First-principles data

compound; case; functional; remark; activation energy along the proposed path, from the adsorbed reactant [eV]
reaction Ni(tmeda)Cl* → NiCl* + tmeda* on Al-terminated NiAl(100); tmeda: tetramethylethylenediamine; r2SCAN+rVV10//rev-vdW-DF2; "the same calculation in rev-vdW-DF2 missed its lab check; no saddle was found on the path"; 0.63